## Mo2O3 in #167, (0001) face, on: anion, u: Mo 0
r²SCAN+U with 0 eV on Mo results
adsorption energy of atomic hydrogen on a surface anion: 0.92 eV

## M-TaTbO4
r2SCAN results
clamped-ion permittivity ε∞ computed with the r2SCAN functional: 4.31

## CdAg2SiO4 in #82, (100) face
r2SCAN results
remark: with the H2O split
H2O adsorption energy at a metal or metalloid cation site: -1.14 eV
cation-site adsorption energy of H2O relative to that of NH3: -0.06 eV

## PtS-type PtO
PBEsol results
G-modulus: 41 GPa
modulus of elasticity in tension: 115 GPa